Simulation summary

| crystal | space group | system | method | surface formation energy [J/m^2] |
|---|---|---|---|---|
| rhombohedral ordered Ba$_{0.5}$Ca$_{0.5}$F | No. 166 | (10-10) facet, 6.3 Å film | r2SCAN+SOC | 0.57 |